DFT results

crystal	space group	case	method	remark	result
cubic LaAlO<sub>3</sub>	Pm-3m	+2% [110] uniaxial strain, lateral dimensions fixed	DFT (PBEsol)	-	total energy per atom referenced to zero strain 4.930 meV atom⁻¹; tension-positive uniaxial stress 7.610 GPa
TaNbCN	P3m1	+1% biaxial strain parallel to (0001), zero out-of-plane strain	PET-OMat-S (machine-learned potential)	-	total energy per atom referenced to zero strain 4.854 meV atom⁻¹; mean in-plane stress σ<sub>∥</sub> (positive = tensile) 6.865 GPa
Fe6PtPd5	P4/mmm	-2.4% uniaxial strain along [100], other dimensions held	EAM (force field)	-	total energy per atom referenced to zero strain 6.976 meV atom⁻¹; tension-positive uniaxial stress -7.226 GPa
LiMg2	P63/mmc	-2% uniaxial strain along [0001]	DFT (PBE)	-	total energy per atom referenced to zero strain 1.767 meV atom⁻¹; tension-positive uniaxial stress -1.202 GPa
Ti12In2TlSn	P-6m2	+2.25% uniaxial strain along [0001], other dimensions held	DFT (PBE)	doubtful: it includes the strain energy of another functional's geometry	total energy per atom referenced to zero strain -7.357 meV atom⁻¹
InGaN<sub>2</sub>	P-4m2	+3.6% shear deformation between [110] and [001]	RPBE	-	total energy per atom referenced to zero strain 5.631 meV atom⁻¹; shear stress τ 3.562 GPa
CoAg<sub>3</sub>	P-6m2	+2% biaxial strain parallel to (0001), zero out-of-plane strain	DFT (PBE)	doubtful	total energy per atom referenced to zero strain 9.472 meV atom⁻¹
ScN	P63/mmc	+1.12% shear strain between [0001] and [1-100]	DFT (LDA)	-	total energy per atom referenced to zero strain 0.690 meV atom⁻¹; shear stress τ 1.530 GPa